{"formula": "gas-phase dissociative ionization e⁻ + InMe2(SiCl3) → InMe(SiCl3)⁺ + CH3 + 2 e⁻", "xc": "ωB97M-V//ωB97X-D3(BJ)", "remark": "not checked against measurements", "thermochemical threshold Eth(0 K) [eV]": 9.03}
{"formula": "formation of [SiCl3]⁻ and rearranged [SiCl3CH2]⁺ from CH2(SiCl3)2(g) by an electron-impact ion-pair process", "case": "parent molecule: bis(trichlorosilyl)methane", "xc": "B2GP-PLYP-D3(BJ)//ωB97X-D3(BJ)", "remark": "not checked against measurements", "thermochemical threshold Eth(0 K) [eV]": 9.72}
{"formula": "reaction RuFCl3(g) + e⁻ → RuCl3⁻(g) + F(g)", "xc": "PBE0-D3(BJ)//ωB97X-D3(BJ)", "remark": "not checked against measurements; a ground state's spin is unsure", "thermochemical threshold Eth(0 K) [eV]": -0.46}
{"formula": "reaction SnHCl3(g) + e⁻ → SnHCl2⁻(g) + Cl(g)", "xc": "r²SCAN-D4//ωB97X-D3(BJ)", "remark": "not checked against measurements", "thermochemical threshold Eth(0 K) [eV]": 0.52}
{"formula": "gas-phase electron-impact dissociative ionization e + TaCl2 → TaCl⁺ + Cl + 2e", "xc": "PBE0-D3(BJ)//ωB97X-D3(BJ)", "remark": "not checked against measurements; a ground state's spin is unsure", "thermochemical threshold Eth(0 K) [eV]": 12.54}
{"formula": "gas-phase dissociative ionization e⁻ + Rh(hfac)(C2H4)2 → Rh(hfac)(C2H4) + C2H4⁺ + 2 e⁻", "case": "hfac: hexafluoroacetylacetonato", "xc": "r²SCAN-D4//ωB97X-D3(BJ)", "remark": "not checked against measurements", "thermochemical threshold Eth(0 K) [eV]": 12.13}
{"formula": "gas-phase PH3⁺ formation via e⁻ + Ni(CO)2(PH3) → Ni(CO)2 + PH3⁺ + 2e⁻", "xc": "PBE0-D3(BJ)//ωB97X-D3(BJ)", "remark": "not checked against measurements", "thermochemical threshold Eth(0 K) [eV]": 10.91}
{"formula": "gas-phase ion-pair formation e⁻ + Rh(hfac)(C2H4) → Rh(hfac)⁻ + C2H4⁺ + e⁻", "case": "hfac: hexafluoroacetylacetonato", "xc": "r²SCAN-D4//ωB97X-D3(BJ)", "remark": "not checked against measurements", "thermochemical threshold Eth(0 K) [eV]": 10.29}
{"formula": "gas-phase electron-impact dissociative ionization e + TaCl4 → TaCl3⁺ + Cl + 2e", "xc": "B2GP-PLYP-D3(BJ)//ωB97X-D3(BJ)", "remark": "not checked against measurements", "thermochemical threshold Eth(0 K) [eV]": 11.89}
{"formula": "Cl⁻ + IrBr2⁺ ion-pair channel of gas-phase IrClBr2 under electron impact", "xc": "ωB97M-V//ωB97X-D3(BJ)", "remark": "not checked against measurements; a ground state's spin is unsure", "thermochemical threshold Eth(0 K) [eV]": 8.59}
{"formula": "the gas-phase dissociative ionization e⁻ + Sn(O)H → SnO⁺ + H + 2 e⁻", "xc": "PBE0-D3(BJ)//ωB97X-D3(BJ)", "remark": "not checked against measurements", "thermochemical threshold Eth(0 K) [eV]": 10.30}
{"formula": "the gas-phase dissociative electron attachment e⁻ + RuF3(NH2) → RuF2(NH2) + F⁻", "xc": "CCSD(T)//ωB97X-D3(BJ)", "remark": "not checked against measurements; a ground state's spin is unsure", "thermochemical threshold Eth(0 K) [eV]": 0.21}
{"formula": "gas-phase dissociative electron attachment e⁻ + SnMe3(Me-amd) → SnMe3 + Me-amd⁻", "case": "Me-amd: N,N'-dimethylacetamidinato", "xc": "PBE0-D3(BJ)//ωB97X-D3(BJ)", "remark": "not checked against measurements", "thermochemical threshold Eth(0 K) [eV]": 1.42}
{"formula": "dissociative electron capture by gaseous HfH2Cl2 to give HfHCl2 + H⁻", "xc": "PBE0-D3(BJ)//ωB97X-D3(BJ)", "remark": "not checked against measurements", "thermochemical threshold Eth(0 K) [eV]": 2.59}
{"formula": "the gas-phase ion-pair formation e⁻ + Hf(OMe) → Hf⁺ + OCH3⁻ + e⁻", "xc": "r²SCAN-D4//ωB97X-D3(BJ)", "remark": "not checked against measurements; an atom's spin-orbit lowering may be too small", "thermochemical threshold Eth(0 K) [eV]": 10.28}
{"formula": "electron-attachment-induced dissociation of gaseous BH into H⁻ and a neutral boron atom", "xc": "B2GP-PLYP-D3(BJ)//ωB97X-D3(BJ)", "remark": "not checked against measurements", "thermochemical threshold Eth(0 K) [eV]": 2.89}